Computed values

formula; symmetry; system; experimental value; theory; remark; result
LaSiBO5 stillwellite; P31; Be_B center; -; r2SCAN with HSE06 band edges; -; emission linewidth at room temperature for electron capture by the 0 charge state 0.90 eV
Gd2SiO5; C2/c; V_O^0 center, site 8f at 0.2 0.14 0.67, O-rich; -; r2SCAN; -; formation energy 6.14 eV
NaY(PO4)F; C2/m; S_F center; -; HSE06; further charges may be stable; "transition level ε(3+/+) measured from the VBM 1.50 eV; transition level ε(3+/+) measured down from the CBM 6.01 eV; transition level ε(+/0) measured from the VBM 3.00 eV; transition level ε(+/0) measured down from the CBM 4.52 eV; transition level ε(0/-) measured from the VBM 3.26 eV; transition level ε(0/-) measured down from the CBM 4.26 eV"
BaMnF4; Cmc21; -; -; r2SCAN+U; -; magnetic moment 0.00 μ_B/atom
alpha-quartz-type BPO4; -; V_P^0 center, P-rich; -; r2SCAN; -; formation energy 13.48 eV
Y5Ir2; C2/c; Ir and Y on each other's sites, charge: 0; -; r2SCAN; -; site-exchange energy for two neighboring atoms 4.68 eV
YAl7N8; Cm; Al_N center, site 2a at 0.7 0 0.01; -; r2SCAN with HSE06 band edges; -; "unpaired-electron count n_unp at a net charge of +4 0.00; unpaired-electron count n_unp at a net charge of +2 0.00; unpaired-electron count n_unp at a net charge of +1 3; unpaired-electron count n_unp at a net charge of 0 2; unpaired-electron count n_unp at a net charge of -1 1; unpaired-electron count n_unp at a net charge of -2 0.00"
Ba2HfO4; I4/mmm; Sm on Ba's site, in the growth that favours it most; -; r2SCAN with HSE06 band edges; further charges may be stable; formation energy for EF in the middle of the band gap -0.42 eV
Ni2Si3(10-10) surface; P63/mmc; terminated by a half-occupied layer of Si over NiSi; -; r2SCAN; -; Δz of surface Si (positive away from the slab center) -0.49 Å
Fe2(OH)3Cl(110) surface; C2/m; terminated by a half-occupied layer of Fe over H, from the bulk band edges; -; r2SCAN+U; -; EA 2.34 eV
Li2Ta4O11(01-12) surface; R-3c; terminated by a half-occupied layer of Li over O, from the bulk band edges; -; HSE06; -; ionization potential 9.42 eV
zinc-blende ZnTe; -; In_Zn center; -; r2SCAN+rVV10 with HSE06 band edges; further charges may be stable; "transition level ε(+/-) measured from the VBM 1.87 eV; transition level ε(+/-) measured down from the CBM 0.45 eV"
MoO3-II; -; -; MoO3 (molybdite, Pnma): formation enthalpy -745.2 kJ/mol (298 K); r2SCAN+rVV10; -; formation energy per atom -2.07 eV per atom
Y2SnTe4; C2/m; (20-1) surface, ending in Te over Y; -; r2SCAN+rVV10; -; Δz of surface Te (positive away from the slab center) 0.15 Å
β-Ga2O3; C2/m; Al on Ga's site next to N on O's site; -; r2SCAN; Al_Ga–N_O(+3) has rearranged away from the named sites; metastable transition level ε(3+/2+) measured from the VBM 0.64 eV
MgGa2GeN4; I-42m; V_Ga center; -; HSE06; -; "transition level ε(2-/3-) measured from the VBM 2.62 eV; transition level ε(2-/3-) measured down from the CBM 0.81 eV"
Ag4SiO4; P42/n; H_i center; -; r2SCAN with HSE06 band edges; -; "unpaired-electron count n_unp at a net charge of +1 0.00; unpaired-electron count n_unp at a net charge of 0 1; unpaired-electron count n_unp at a net charge of -1 0.00"
ZrPdCuSi2; I-4m2; dilute Ga solute; -; r2SCAN; it replaces Si; "solution energy referenced to the solute chemical potential at saturation 0.34 eV; volume change 2.7 Å³ per solute atom"
AgCuCdSiS4; I-4; V_Si center; -; HSE06; -; "transition level ε(2+/+) measured from the VBM 0.90 eV; transition level ε(2+/+) measured down from the CBM 1.22 eV; transition level ε(-/2-) measured from the VBM 1.18 eV; transition level ε(-/2-) measured down from the CBM 0.93 eV; transition level ε(2-/3-) measured from the VBM 1.66 eV; transition level ε(2-/3-) measured down from the CBM 0.46 eV"
gudmundite (FeSbS); -; (100)-oriented surface, terminated by Sb over Fe; -; r2SCAN; -; vacuum work function 4.84 eV
wolframite-type MgMoO4(010) surface; P2/c; terminated by 2 O over Mg; -; r2SCAN; -; Δz of surface O (positive away from the slab center) 0.03 Å
ScAl3C3; P63/mmc; V_C center, site 4f at 1/3 2/3 0.09, in the growth that favours it most; -; r2SCAN with HSE06 band edges; further charges may be stable; formation energy for EF in the middle of the band gap 0.75 eV
In6Se7; P21/m; Br_Se center, site 2e at 0.83 0.25 0.97, in the growth that favours it most; -; r2SCAN+rVV10 with HSE06 band edges; further charges may be stable; formation energy for EF in the middle of the band gap 0.21 eV
BaSrMnWO6(100) surface; F-43m; terminated by O over BaSr, from the bulk band edges; -; HSE06; -; EA 0.82 eV